{"formula": "one Li atom on free-standing monolayer 1H-WS2 with two neighbouring empty S columns", "xc": "rev-vdW-DF2 on r²SCAN+rVV10 geometries", "remark": "the same calculation in r2SCAN+rVV10 missed its lab check", "E_bind at the most favourable binding site, free-atom reference, positive when bound [eV]": 2.59, "energy at the global minimum site vs. adatom on the pristine sheet [eV]": -1.30}
{"formula": "gas-phase dissociation MoOCl(OEt) → MoCl(OEt) + O", "xc": "CCSD(T)//ωB97X-D3(BJ)", "remark": "not checked against measurements; some of this molecule's thresholds have a large triples correction", "D_0 [eV]": 6.85}
{"formula": "Nb-doped SnO2 (P42/mnm, 6.25% of Sn sites substituted, 1.7×10²¹ cm⁻³)", "case": "periodic dopants in the neutral charge state, lattice vectors of the r2SCAN-relaxed undoped host, spin-orbit effects omitted", "xc": "LAK on r²SCAN geometries", "remark": "not checked against measurements; dopant states pin the Fermi level, so the carrier count is an estimate", "mean energy of the second-lowest majority-spin Nb d level in the conduction band (above the valence band edge) [eV]": 4.37, "bottom of the second-lowest majority-spin Nb d level in the conduction band (above the valence band edge) [eV]": 4.02, "top of the second-lowest majority-spin Nb d level in the conduction band (above the valence band edge) [eV]": 4.57, "filling of the second-lowest majority-spin Nb d level in the conduction band [%]": 0.0, "share on Nb of the second-lowest majority-spin Nb d level in the conduction band [%]": 71}
{"formula": "silica (SiO2)", "sg": "P3_121", "case": "α-quartz structure, uniaxial tension along [2-1-10], all other stress components relaxed", "xc": "DFT (PBEsol)", "true tensile stress at 30% strain [GPa]": 38.6, "true tensile stress at 32.5% strain [GPa]": 41.8}
{"formula": "amorphous oxide with a metal composition of In:Ga:Zn = 1:1:2", "case": "In atom (neighbours O at 2.04, 2.12, 2.13, 2.30, 2.36 and 2.38 Å; nearest metal Zn at 2.99 Å; 3.72 Å from the defect) at an O vacancy (charge +1; the missing O was bonded to 1 In and 3 Zn; nearest metals Zn at 1.9 Å, In at 1.9 Å, Zn at 2.3 Å, Zn at 2.5 Å and Zn at 3.5 Å)", "xc": "HSE06 on r²SCAN geometries", "remark": "not checked against measurements; a learned potential made the glass; this method's Ga and In couplings were 30 to 70% too small in two measured radicals; the isotropic part lacks core polarization; this form is never the stable one in HSE06", "isotropic ¹¹⁵In HFCC [MHz]": 17.0, "smallest-magnitude eigenvalue of the In-115 hyperfine matrix [MHz]": 15.4, "¹¹⁵In A-tensor principal value (middle by absolute value) [MHz]": 16.0, "¹¹⁵In A-tensor principal value (largest by absolute value) [MHz]": 19.6}
{"formula": "amorphous indium-gallium oxide (3:1 In:Ga)", "case": "O atom (bonded to 4 In at 2.08 to 2.28 Å), quenched, defect-free, sample ID 1", "xc": "DFT (r2SCAN)", "remark": "such values missed their lab check; a learned potential made the glass", "nuclear quadrupole coupling constant C_Q of ¹⁷O [MHz]": 1.62, "η_Q": 0.63}
{"formula": "free-standing HfO2 slab (parent phase: antipolar orthorhombic Pbca, orientation: (100), cation layers: 6)", "case": "clean (2×1) slab, indexed to a 10.0 Å × 5.2 Å × 5.0 Å cell", "xc": "HSE06 on r²SCAN+rVV10 geometries", "remark": "this method missed its lab check; the k-mesh can miss a band edge", "ionization energy from the bulk VBM averaged over both surfaces [eV]": 9.48}
{"formula": "gas-phase oxidative insertion of Ir(acac) into CH3OH to give IrH(CH3O)(acac)", "case": "acac: acetylacetonate", "xc": "ωB97M-V//ωB97X-D3(BJ)", "Eckart transmission coefficient for the highest-energy transition state at 100 °C": 1, "Eckart transmission coefficient for the highest-energy transition state at 200 °C": 1, "Eckart transmission coefficient for the highest-energy transition state at 300 °C": 1, "Eckart transmission coefficient for the highest-energy transition state at 400 °C": 1}
{"formula": "the gas-phase reaction Al(iPr-amd)I2 → Al(iPr-amd)I + I", "case": "iPr-amd: N,N'-diisopropylacetamidinate", "xc": "a collision-limit estimate on r²SCAN-D4//PBE0-D3(BJ) with Lindemann falloff", "remark": "not checked against measurements", "log k upper limit (base 10, k in s⁻¹) at 300 °C and 100 Pa N2": -14.8}
{"formula": "formation of CoH(acac) and AlH2(acac) from Co(acac)2 and AlH3 by gas-phase ligand exchange", "case": "acac: acetylacetonate", "xc": "ωB97M-V//ωB97X-D3(BJ)", "remark": "not checked against measurements; one step's saddle wasn't found in DFT", "transition-state enthalpy at 298 K (relative to the separated reactants, quartet path, step 2 of 2) [kJ/mol]": -116.0}
{"formula": "gas-phase negative ion formation via e⁻ + OsF6 → OsF5⁻ + F", "xc": "B2GP-PLYP-D3(BJ)//ωB97X-D3(BJ)", "remark": "not checked against measurements", "E_th (thermochemical, 0 K) [eV]": -0.62}
{"formula": "*NH3 + *Cl → *NH2 + *HCl on MoSi2(10-11) (hexagonal, Si-terminated)", "xc": "rev-vdW-DF2", "remark": "the barrier may be too low, as DFT didn't follow the whole path", "length of the breaking N-H bond in the transition state [Å]": 1.61, "forming H-Cl bond distance at the TS [Å]": 1.39, "magnitude of the TS imaginary frequency with the slab atoms held fixed [1/cm]": 44, "Bader charge on the adsorbate in the transition state (net) [e]": -0.76, "ΔZPE‡ (forward) [eV]": -0.16}
{"formula": "Y,Nb-codoped polar orthorhombic HfO2 (Pca2₁) with 3.12% Y and 3.12% Nb on the cation sites", "case": "fully relaxed, one Hf30YNbO64 SQS, uniform shift-across (SA) switching path through Pbcm, O passing through the cation planes", "xc": "r²SCAN+rVV10", "transition-state cell volume normalized per cation site [Å^3]": 32.41, "computed electronic band gap (at the transition state) [eV]": 3.73}
{"formula": "diamond cubic silicon", "case": "N_Si defect, most stable configuration of each charge state", "xc": "DFT (r2SCAN)", "relaxation volume at charge -1, Fermi level at the top of the valence band [Å^3]": -21.3, "relaxation volume ΔV_rel of the -1 charge state, Fermi energy at the conduction band edge [Å^3]": -18.5, "gradient of formation energy against tensile biaxial strain, (001) plane, charge -1, p-type limit (E_F at VBM) [meV/%]": 163, "strain sensitivity of the defect formation energy under [110] uniaxial tensile stress, signed minimum over orientations (q = -1, Fermi level at VBM) [meV/%]": 3, "max ∂E_form/∂ε for [110] uniaxial stress, tension positive, maximum taken over orientations, charge state q = -1, ε_F = VBM [meV/%]": 150}
{"formula": "ionizing collision of an electron with a free InCl2(NiPr2) molecule producing InCl(NiPr2) + Cl⁺ + 2e", "xc": "PBE0-D3(BJ)//ωB97X-D3(BJ)", "remark": "not checked against measurements", "E_th (thermochemical, 0 K) [eV]": 16.67}
{"formula": "the gas-phase reaction Al(N(CH3)2)2(MeCp) → AlH(N(CH3)2)(MeCp) + CH3NCH2", "xc": "transition-state theory on PBE0-D3(BJ) with Lindemann falloff", "remark": "the same calculation in ωB97M-V missed its lab check on main-group rates", "log10 of the pressure-dependent rate constant in s⁻¹ at 300 °C and 100 Pa of N2": -2.8}
{"formula": "tetragonal (P4mm) PbTiO3(001) sandwiched between SrO-terminated SrRuO3(001) electrodes under short-circuit conditions", "case": "25 cation planes thick, ending in TiO2, cubic perovskite SrRuO3 strained to fit the film, abrupt single-domain model, planes counted from the interface that the polarization points away from", "xc": "r²SCAN+rVV10", "remark": "not checked against measurements", "electronic density of states D(E_F) in cation layer 25 [per eV per cation]": 0.15}
{"formula": "Si(CH3)(N(CH3)2) adsorbate on Mo(110)", "xc": "r²SCAN+rVV10//rev-vdW-DF2", "remark": "the same calculation in rev-vdW-DF2 missed its lab check", "formation energy w.r.t. CH4(g) + SiH4(g) + NH3(g) + H2(g) [eV]": -0.17}
{"formula": "amorphous In-Ga-Zn oxide (In:Ga:Zn = 1:1:4)", "case": "O atom (bonded to 1 In and 3 Zn; 3.32 Å from the defect) at an O vacancy (charge +2; the missing O was bonded to 1 In, 1 Ga and 1 Zn; nearest metals In at 2.3 Å, Zn at 2.5 Å, Ga at 2.7 Å, In at 3.4 Å and In at 3.5 Å)", "xc": "HSE06 on r²SCAN geometries", "remark": "such values missed their lab check; a learned potential made the glass; the sign means little, as η is near 1", "nuclear quadrupole coupling constant C_Q of ¹⁷O [MHz]": 2.02}
{"formula": "reaction [Co(H2O)6]³⁺ + NH3 ⇌ [Co(NH3)(H2O)5]³⁺ + H2O in aqueous solution", "xc": "ωB97M-V/SMD//B3LYP-D4 with 12 explicit outer waters", "remark": "this method missed its lab check; the method's mean absolute error on like measurements is 1.8 log units", "binding constant expressed as log10 K at 25 °C": 8.7, "Δ_rG⦵(25 °C) [kJ mol⁻¹]": -49.7}
{"formula": "bare NiSi (010) substrate (Pnma axes, b < a, c)", "case": "C atom (in CH3; bonded to 3 H, and to Si of the surface) of reacted AlMe3 (split into C2H6Al (on Ni and Si) and CH3 (on Si)), adsorbate coverage of 0.89 per nm²", "xc": "PBEsol ΔSCF on r²SCAN+rVV10 geometries", "remark": "its lab check passed, but had no case like this; the thin slab distorts; the surface is metastable, as it has a lower form; other products may be lower", "carbon 1s electron binding energy below the Fermi level after calibration against a single experimental peak [eV]": 283.61}
{"formula": "amorphous oxide with a metal composition of In:Ga:Zn = 10:1:1", "case": "In atom (bonded to 6 O; to 5 O without the defect; 2.68 Å from the defect) at interstitial H (charge -1; as a hydroxyl; nearest metals Zn at 2.5 Å, In at 2.6 Å, In at 2.7 Å, In at 3.4 Å and In at 3.6 Å)", "xc": "HSE06 on r²SCAN geometries", "remark": "such values missed their lab check, which had only other elements; a learned potential made the glass; it may ionize in a larger cell; metals trap two of the electrons, and in HSE06 such forms are almost never as stable as charge +1; includes a lasting rearrangement of the glass", "¹¹⁵In quadrupole coupling C_Q (eQV_zz/h) [MHz]": -311}
{"formula": "polar orthorhombic Hf0.5Zr0.5O2 (space group 29) with cation-site Mg at 3.12% and compensating O vacancies on 1.56% of the O sublattice", "case": "+2% biaxially strained (111) film, disorder represented by a single Zr16Hf15MgO63 SQS, concerted polarization flip via Pbcm as the oxygens pass between cations from one side of their plane to the other", "xc": "DFT (LDA)", "remark": "the same calculation in r2SCAN+rVV10 missed its lab check; real films switch at far lower fields", "intrinsic E_c from the steepest slope of the path (forward) [MV/cm]": 18.6, "backward-switching intrinsic E_c, from the steepest gradient of the energy–polarization path [MV/cm]": 17.2}
{"formula": "amorphous InGaZnO4 film surface with an areal OH density of 6.9/nm²", "case": "reaction OH* + aniline → NHPh* + H2O, cell footprint 1.16 nm²", "xc": "HSE06-D3(BJ)//r²SCAN+rVV10", "remark": "not checked against measurements; one patch of a glass that a learned potential made; other bonds change too; the slab has a lower form", "reaction energy between isolated reactants and isolated products [eV]": 0.12, "desorption energy E_des of the gas-phase product [eV]": 0.93}
{"formula": "otherwise H-covered 4H-SiC(0001) with bilayer steps", "case": "reaction CH3* + H* → CH2* + H2(g) (elimination from an adsorbed fragment; the group's H leaves with the other site's H, and its C atom bonds to that site) at an atom of a step's edge and a top atom bonded to it (C-CH3 and Si-H), 2.62 nm² cell", "xc": "r²SCAN+rVV10", "bond distance of the new C-Si bond in the product state [Å]": 1.85}
{"formula": "reaction H2O* + F* → HF* + OH* on the Rh(211) surface", "xc": "RPBE//rev-vdW-DF2", "remark": "not checked against measurements", "ΔE_rxn (species adsorbed separately) [eV]": 0.12}
{"formula": "rock salt yttrium monotelluride", "case": "r2SCAN-relaxed structure", "xc": "LAK", "remark": "without dispersion, so weakly bound layers or chains may lie too far apart; the lattice has imaginary phonons at 295 K in one or more functionals", "G/A (ballistic) across (001) [×10¹⁵ S/m²]": 0.562, "G/A (ballistic) across (110) [×10¹⁵ S/m²]": 0.624, "G/A (ballistic) across (111) [×10¹⁵ S/m²]": 0.654}
{"formula": "Ir(cyclo[CCHCHCHCH])(CO)2 adsorbed on Si-terminated IrSi(011) (axes b < a < c)", "xc": "RPBE//rev-vdW-DF2", "remark": "the same calculation in rev-vdW-DF2 missed its lab check", "formation energy relative to Ir(s), CH4(g), H2O(g) and H2(g) [eV]": 10.09}
{"formula": "Ru(cyclo[CCHCHCHCH])* → Ru* + cyclo[CCHCHCHCH]* on Al-terminated RuAl(100)", "xc": "harmonic transition-state theory on r²SCAN+rVV10//rev-vdW-DF2", "remark": "the same calculation in rev-vdW-DF2 missed its lab check on barriers; DFT didn't follow the whole path", "200 °C forward rate constant, log10(k/s⁻¹)": -3.4, "300 °C forward rate constant, log10(k/s⁻¹)": -0.4, "400 °C forward rate constant, log10(k/s⁻¹)": 1.6, "lg(k_rev/s⁻¹) at 300 °C, site-normalised, unit coverages": 9.1}
{"formula": "gaseous Sn(OAc)2", "case": "name: bis(acetato)tin", "xc": "ωB97M-V//ωB97X-D3(BJ)", "O 2p component of the MO emptied upon vertical ionization [%]": 34, "Sn 5s component of the MO emptied upon vertical ionization [%]": 32, "Sn 5p component of the MO emptied upon vertical ionization [%]": 24, "C 2p component of the MO emptied upon vertical ionization [%]": 5, "r_rms of the orbital vacated on vertical ionisation [Å]": 2.1}
{"formula": "gaseous GeMe3Cl", "case": "name: chlorotrimethylgermane", "xc": "binary-encounter-Bethe (BEB) theory on Hartree-Fock orbitals with an ωB97M-V threshold", "remark": "not checked against measurements", "total electron-impact ionization cross section at 100 eV [Å²]": 14.7, "total electron-impact ionization cross section at 200 eV [Å²]": 11.4, "total electron-impact ionization cross section at 500 eV [Å²]": 6.51, "total electron-impact ionization cross section at 1000 eV [Å²]": 3.91}
{"formula": "bare W(110) vs. a-SiO2 (4.1 OH/nm²)", "case": "initial uptake of Hf(NO3)4 after the inhibitor acetylacetone (enol) (100 Pa; a layer with a one-molecule gap in each cell wherever it stays), precursor pressure at the surface 10 Pa", "xc": "transition-state theory on optB88-vdW//r²SCAN+rVV10 (no better than guessing on published processes)", "remark": "r2SCAN+rVV10 missed its lab check on sticking probabilities; first steps on ideal surfaces, not a film's selectivity; one patch of a glass that a learned potential made; the slab has a lower form; this approach missed its lab check on selectivity; uptake on W(110) may be too high", "log10 of the uptake rate ratio of W(110) to SiO2 at 250 °C": 2.4, "log10 of the uptake rate ratio of W(110) to SiO2 at 350 °C": 3.0}